DFT results

According to DFT-r2SCAN, Zn at the Σ11 (113)[1-10] symmetric tilt grain boundary in fcc Al (substituting for Al 2.5 Å from the boundary plane, one solute atom per 0.93 nm²) (remark: this method missed its lab check) has a segregation energy from substitutional solution in bulk aluminum (negative when the solute is bound) of 0.02 eV.